DFT results

According to r2SCAN, Ir₄WTi₅ (space group P4/mmm) has an average interband ε₂ between 800 and 2500 nm of 39.

At the r2SCAN level, MgSc₃C (space group P6₃/mmc) shows an average interband ε₂ between 800 and 2500 nm of 29.

At the r2SCAN level, Mo₄W₅Nb (space group P4/mmm) shows an average interband ε₂ between 800 and 2500 nm of 32.

At the r2SCAN level, AlZnRhHf (space group F4̄3m) shows an average interband ε₂ between 800 and 2500 nm of 24.

According to r2SCAN+rVV10, RhSnTe4 (space group C2/m) has an average interband ε₂ between 800 and 2500 nm of 15.

At the r2SCAN level, IrMg (space group C2/m) shows an average interband ε₂ between 800 and 2500 nm of 16.

According to r2SCAN, HfTi3Ru4 (space group Pmmm) has an average interband ε₂ between 800 and 2500 nm of 18.

According to r2SCAN, MgTi4Rh5 (space group P4/mmm) has an average interband ε₂ between 800 and 2500 nm of 34.

At the r2SCAN level, Y2IrPt3Si4 (space group P-4m2) shows an average interband ε₂ between 800 and 2500 nm of 18.

At the r2SCAN level, Al₃FeYb₂ (space group R3̄m) shows an average interband ε₂ between 800 and 2500 nm of 45.

According to r2SCAN, Pt₆Pd₅Mg (space group Immm) has an average interband ε₂ between 800 and 2500 nm of 63.

At the r2SCAN level, Au₆Ag (space group R3̄) shows an average interband ε₂ between 800 and 2500 nm of 8.8.

At the r2SCAN level, Ru₅Nb₄Sc (space group P4/mmm) shows an average interband ε₂ between 800 and 2500 nm of 39.

At the r2SCAN level, Mg2ZnIn (space group I4/mmm) shows an average interband ε₂ between 800 and 2500 nm of 19.

At the r2SCAN level, Ga₂IrRu (space group P4/mmm) shows an average interband ε₂ between 800 and 2500 nm of 9.7.

According to r2SCAN, In₂Pd₈Mg (space group C2/m) has an average interband ε₂ between 800 and 2500 nm of 37.

According to r2SCAN, PdMnLaSi₂ (space group I4̄m2) has an average interband ε₂ between 800 and 2500 nm of 18.

At the r2SCAN level, CuMg₃Sc₃Ge₂ (space group P6̄2m) shows an average interband ε₂ between 800 and 2500 nm of 26.

At the r2SCAN level, CuNiMn₂N (space group P4/mmm) shows an average interband ε₂ between 800 and 2500 nm of 18.

At the r2SCAN level, ZnPd₅As (space group P4/mmm) shows an average interband ε₂ between 800 and 2500 nm of 32.

According to r2SCAN, Pt2Ag5Au4 (space group P2/m) has an average interband ε₂ between 800 and 2500 nm of 34.

At the r2SCAN+rVV10 level, Pd₂Sr₂Sb (space group C2/c) shows an average interband ε₂ between 800 and 2500 nm of 21.

At the r2SCAN level, PrMgRh (space group Pnma) shows an average interband ε₂ between 800 and 2500 nm of 37.

According to r2SCAN, Eu₂Li₆P₅ (space group I4/mmm) has an average interband ε₂ between 800 and 2500 nm of 6.1.